According to PET-OMAD-S (machine-learned potential), the (100) surface plane of TaWGe<sub>2</sub>Si<sub>2</sub> (space group No. 12) (film thickness 16.4 Å) has a surface energy of 1.78 J/m². According to MEAM (force field), the (0001) surface plane of dhcp silver (film thickness 16.4 Å) has a surface energy of 0.83 J/m². Experimentally, Ag (Fm-3m) has a mean surface energy of 1.14 J/m² (crystal-vapor). According to PET-MAD-S 1.6 (machine-learned potential), the (010) surface plane of ordered NbW<sub>0.5</sub>Mo<sub>0.5</sub> (space group No. 65) (film thickness 9.1 Å) has a surface energy of 2.62 J/m². According to PET-OMat-S (machine-learned potential), the (11-20) surface of BiAs (space group R3m) (4.2 Å film) has a surface energy of 0.24 J/m². At the MACE-MPA-0 (machine-learned potential) level, the (101) surface plane of SrCo<sub>2</sub>As<sub>2</sub> (space group No. 139) (film thickness 3.7 Å) shows a surface energy of 0.99 J/m². At the PBEsol level, the (001) surface of Ti3CN2 (space group Immm) (9.0 Å film) shows a surface energy of 2.97 J/m². At the PBEsol level, the (001) surface of Ag2Se (space group P212121) (11.5 Å film) (remark: doubtful: it includes the strain energy of another functional's geometry) shows a surface energy of 0.56 J/m². According to LDA, the (111) surface plane of Au (gold) (film thickness 11.8 Å) (remark: doubtful: it includes the strain energy of another functional's geometry) has a surface energy of 1.18 J/m². Experiment gives Au (Fm-3m) a mean surface energy of 1.4 J/m² (solid-vapor). According to SCAN, the (001) surface plane of tetragonal scheelite BVO (space group No. 88) (film thickness 8.7 Å) (remark: doubtful: it includes the strain energy of another functional's geometry) has a surface energy of 0.55 J/m². According to MACE-MPA-0 (machine-learned potential), the (11-20) surface of SrCdF4 (space group R-3m) (5.9 Å film) has a surface energy of 0.58 J/m². At the PBE level, the (001) surface plane of cubic scandium nitride (film thickness 6.8 Å) shows a surface energy of 1.18 J/m². According to CHGNet 0.3.0 (machine-learned potential), the (001) surface of CoNiAs2 (space group Pnnm) (9.1 Å film) has a surface energy of 0.81 J/m².